Calculations on a N-for-O substitution in monoclinic HfO2 [#14] (charge +2, spin 1/2, on the O site with 3 Hf at a mean 2.08 Å, about C1 symmetry, nucleus: Hf with 7 O at 2.03 to 2.26 Å, 3.09 Å from the atom with the most spin) with PBEsol on HSE06 geometries (remark: the isotropic part lacks core polarization) yield an isotropic ¹⁷⁷Hf hyperfine coupling a of 27.0 MHz and an axial ¹⁷⁷Hf hyperfine coupling b (A∥ = a + 2b) of 3.07 MHz.